{"formula": "Ta₂HfO₆(100) slab", "sg": "#136", "xc": "DFT-r2SCAN", "VBM depth below vacuum [eV]": 4.6}
{"formula": "YSi3O", "sg": "P-3m1", "case": "(0001) surface", "xc": "DFT-r2SCAN", "VBM depth below vacuum [eV]": 3.3}
{"formula": "ZnCdGe₂P₄(100) slab", "sg": "#82", "xc": "DFT-r2SCAN", "VBM depth below vacuum [eV]": 5.2}
{"formula": "InSiAs", "sg": "Imm2", "case": "(010) surface", "xc": "r²SCAN+rVV10", "VBM depth below vacuum [eV]": 4.6}
{"formula": "zinc-blende InP", "sg": "F-43m", "case": "(110) surface", "xc": "DFT-r2SCAN", "VBM depth below vacuum [eV]": 5.4, "measured": "ionisation energy 5.69 eV (zincblende, (110) face, 300 K, photoemission)"}
{"formula": "Cd2Ge3TeS5", "sg": "Cc", "case": "(010) surface", "xc": "DFT-r2SCAN", "VBM depth below vacuum [eV]": 5.8}
{"formula": "Ti₂DyLaO₅S₂(010) slab", "sg": "#65", "xc": "DFT-r2SCAN", "remark": "4f levels left out", "VBM depth below vacuum [eV]": 6.6}
{"formula": "Li₂Si₂O₅(010) slab", "sg": "#44", "xc": "DFT-r2SCAN", "VBM depth below vacuum [eV]": 5.7}